First-principles data

Crystal, Symmetry, Case, Method, Remark, Result
B2 LuZn, -, -, HISS, -, calculated E_g 0.0 eV
SrH2S2, #164, -, HSE06+D3(BJ), -, volume per atom 21 Å³ per atom
Ag2LiRhH6, #225, -, DFT (LDA), -, one-third of the trace of the high-frequency dielectric tensor 7.891; static refractive index n(0) averaged over directions 2.809; extraordinary minus ordinary refractive index 0.000
InCu2SiS4, #121, -, DFT (LDA), -, average DOS within approximately ±0.2 eV of the Fermi level 0.237 states/eV per atom
gamma′-TiCo3, -, -, MS-B86bl, doubtful, calculated E_g 0.0 eV
AgAuAlAsS4, #1, -, MACE-MPA-0+D3(BJ) (machine-learned potential), -, volume per atom 21 Å³ per atom
copper(III) fluoride (CuF3), #182, "(10-10) biaxial strain, ε = -2%", DFT (PBEsol), without LO-TO splitting, maximum zone-center phonon frequency (no LO-TO splitting) 533 cm^-1
InGa2BP4, #160, "(0001) biaxial strain, ε = -0.5%", PET-OMat-S (machine-learned potential), -, lowest optical phonon frequency at Γ (imaginary shown as negative) 49.42 cm^-1
RbCrF6, #148, "(0001) biaxial strain, ε = -3.6%", r2SCAN+SOC, -, net magnetization 0.1 μB per atom
MgTl2SnS4, #121, -, PET-OMAD-S (machine-learned potential), -, Hill shear modulus 13.89 GPa; Hill Young's modulus E_H 36.30 GPa; C11 51.16 GPa; C12 14.61 GPa; C13 17.05 GPa; C33 90.96 GPa
InGaAs2, I-42d, -, hybrid DFT (HSE06), -, volume per atom 26 Å³ per atom
Y5Te, #123, -, DFT (PBEsol), -, "C44 35.63 GPa; isotropically averaged Drude plasma energy 2.614 eV; ab-plane unscreened plasma frequency 2.528 eV; Drude plasma energy ħω_p along the c axis 2.779 eV; bulk resistivity × MFP, directional mean 17.02 10⁻¹⁶ Ω m²; product of resistivity and electron mean free path in the ab plane 16.99 10⁻¹⁶ Ω m²"
CuPtAl2, #47, -, DFT (PBEsol), -, bulk modulus 159 GPa
Li2SiSe3, #9, -, PET-OMat-S (machine-learned potential), without LO-TO splitting, maximum zone-center phonon frequency (no LO-TO splitting) 460 cm^-1
BaSrTlTaO6, F-43m, -, HSEsol, -, Γ-point frequency of the computational cell's topmost phonon branch 869.9 cm^-1
ordered Sr0.5Ca2.5GeO, #139, -, MACE-MPA-0 (machine-learned potential), -, bulk modulus 64 GPa
SrCu2Cd, #166, -, DFT (r2SCAN), -, "average DOS within approximately ±0.2 eV of the Fermi level 0.406 states/eV per atom; mean Fermi speed 7.983 10⁵ m/s; isotropically averaged Drude plasma energy 5.960 eV; ab-plane unscreened plasma frequency 6.794 eV; Drude plasma energy ħω_p along the c axis 3.776 eV; bulk resistivity × MFP, directional mean 12.56 10⁻¹⁶ Ω m²"
CaZn3Al4, #123, -, DFT (PBEsol), -, "C33 113.9 GPa; C44 48.79 GPa; Poisson's ratio (Voigt–Reuss–Hill average) 0.262; polycrystalline longitudinal sound velocity 5.608 km s⁻¹; speed of sound (shear waves, polycrystal) 3.184 km s⁻¹; θ_D^el 400.6 K"
CoCuAl2, Cmme, on the lattice of IrCuAl2, DFT (LDA), -, average DOS within approximately ±0.2 eV of the Fermi level 0.123 states/eV per atom
ZrNi2Si2, #139, uniaxial strain ∥ [001]: -0.75%, DFT (PBEsol), -, resistivity ρ at 300 K 12 μΩ cm
Co4Al5Si3, #215, -, DFT (r2SCAN), -, ρ_calc 4.566 g/cm³; avg. NN distance r_NN 2.358 Å; lattice parameter a 5.490 Å; mean nearest-neighbour (NN) distance of silicon for a coordination number of 4 2.358 Å; mean nearest-neighbour (NN) distance of aluminum for a coordination number of 4 2.389 Å
AlGa2Ge, #123, -, WC, -, lowest optical phonon frequency at Γ (imaginary shown as negative) -62.55 cm^-1
ZnSc2SnN4, #82, -, hybrid DFT (HSE06), -, volume per atom 14 Å³ per atom
PtRhB2, #119, -, AM05, -, volume per atom 13 Å³ per atom